Simulation summary

According to PBE0-D3(BJ)//ωB97X-D3(BJ), gaseous Sn(dmamp)⁻ (triplet, rearranged, anion of: (1-dimethylamino-2-methyl-2-propoxo)tin) (remark: the singlet is spin-contaminated, so the true gap is probably about twice this) has an electronic energy of the singlet relative to the triplet of 0.21 eV.